With derived from HSE06, and from the study of a defect (r2SCAN, against HSE06's band edges, with one trapped carrier's self-interaction removed), and from the study of a defect (r2SCAN, against HSE06's band edges), we obtain for an interstitial H atom (H_i) in In2Si2O7 [C2/m] a formation energy of H⁺ with the Fermi level at the H donor level of 2.21 eV.

Calculations on an interstitial H atom (H_i) in perovskite CdHfO3 with derived from HSE06, and from the study of a defect (r2SCAN, against HSE06's band edges) yield a formation energy of H⁺ with the Fermi level at the H donor level of 1.98 eV.